Tl2CoBr4 in P21/m
functional: DFT-HSE06
calculated band gap: 3.60 eV

Sc₂Te in I4/mmm
functional: DFT-r2SCAN
remark: metallic, and in good metals electrons carry most of the heat
bulk over shear modulus: 1.74
longitudinal sound speed: 5.00 km/s
transverse sound speed: 2.85 km/s
mean sound speed: 3.17 km/s
Debye temperature: 333 K
minimum lattice thermal conductivity: 0.74 W/(m K)

MgTi₃ in P6̄m2
functional: DFT-r2SCAN
nearest neighbours (Ti–Ti): 2.83 Å
nearest neighbours (Mg–Mg): 2.96 Å

InHCl in I4/mmm
functional: r2SCAN+rVV10
electron density of states mass: 3.0 m_e
effective density of conduction states at 300 K: 1.3e+20 per cm³
distance to the next conduction band: 0.10 eV
hole mass: 1.7 m_e
hole density of states mass: 5.8 m_e
effective density of valence states at 300 K: 3.5e+20 per cm³